Q: What does PBE give for SrNb3C6 (strontium niobium carbide) (space group R3m) (with the lattice vectors of SrNb3O6)?
A: The density of states within about 0.2 eV of the Fermi level is 0.280 states/eV per atom.

Q: What does PET-MAD-S 1.6 (machine-learned potential) give for beta-Ge3N4 (space group P63/m) (+1.5% biaxial strain in the (0001) plane)?
A: The volume is 12.6 Å³ per atom.

Task: estimate the PW91 result for HfSi3C2Ge2 (space group P3m1) (under 16 GPa pressure).
Answer: density of states within about 0.2 eV of the Fermi level 0.246 states/eV per atom

Task: estimate the LDA result for a sheet of ordered NbMo0.5W0.5S4.
Answer: density of states within about 0.2 eV of the Fermi level 0.477 states/eV per atom

Task: estimate the r2SCAN result for LiMnO2 (lithium manganese(III) oxide) (space group Pmmn).
Answer: longest distance from O to its first shell of neighbours 2.287 Å

Task: estimate the PBE+D3(BJ) result for AlBNSb (space group P-6m2).
Answer: volume 17.7 Å³ per atom

Q: What does HSEsol give for KZnAs (potassium zinc arsenide) (space group P6_3/mmc)?
A: The calculated smallest direct gap is 1.151 eV.

Task: estimate the PBE result for PtPb2 intermetallic (space group I4/mcm).
Answer: density 13.75 g/cm³, mean distance to the nearest neighbour 3.001 Å, lattice constant a 7.090 Å, lattice constant c 5.859 Å and mean distance from the Pb site to its 15 nearest neighbours 3.476 Å

Q: What does PBE+D3(BJ) give for Sn3HfS7Se (space group P3m1)?
A: The energy of formation is -0.79 eV per atom.

Task: estimate the WC result for TaTe4 (tantalum tetratelluride) (space group P4/mcc).
Answer: energy of formation -0.27 eV per atom

Task: estimate the PBEsol result for LaAl3C3 (lanthanum aluminum carbide) (space group P6_3/mmc) (under 9 GPa pressure).
Answer: calculated band gap 0.00 eV

Task: estimate the PBEsol result for Ca2Pd2Ge (calcium palladium germanide) (space group Fdd2) (-0.5% (100) biaxial strain).
Answer: energy relative to the unstrained cell 0.352 meV/atom and mean in-plane stress, positive in tension -0.458 GPa

Task: estimate the r2SCAN result for Li3Mn8O16 (lithium manganese oxide) (space group P-4m2).
Answer: largest spin moment on one atom 3.520 μB

Task: estimate the PBE result for SiSn (space group P2/c).
Answer: lattice constant a 3.108 Å, lattice constant b 7.911 Å, lattice constant c 3.884 Å, density 5.520 g/cm³, mean distance to the nearest neighbour 2.608 Å and β of the conventional cell 112.3 °

Task: estimate the PBE+D3(BJ) result for ordered SnMoS3.5Se0.5 (space group P3m1).
Answer: density of states within about 0.4 eV of the Fermi level 0.187 states/eV per atom

Q: What does r2SCAN give for Sr2BiTaO6 (strontium bismuth tantalum oxide) (space group Amm2)?
A: The density is 4.752 g/cm³, the mean distance to the nearest neighbour is 2.028 Å, the lattice constant a is 7.731 Å, the lattice constant b is 6.127 Å, the lattice constant c is 9.755 Å and the mean distance from the Sr site to its 3 nearest neighbours is 2.476 Å.